| Formula | Space group | Case | Theory | Result |
|---|---|---|---|---|
| Pb4C3Ge | P-4m2 | (001) biaxial strain, ε = +2% | r²SCAN+D3(BJ) | DOS within ~0.2 eV of EF 0.214 states/eV per atom |
| 1T-TiSe2 | - | - | LDA | DOS within ~0.2 eV of EF 0.320 states/eV per atom; Fermi velocity averaged over the Fermi surface 4.533 10⁵ m/s |
| TaNBr | Cmmm | at 6 GPa | r²SCAN | DOS within ~0.2 eV of EF 0.378 states/eV per atom |
| β-FeB | Pnma | treated as non-magnetic | revPBE | DOS within ~0.2 eV of EF 1.394 states/eV per atom; ΔE relative to the FM-initialized calculation 170.3 meV per Fe atom |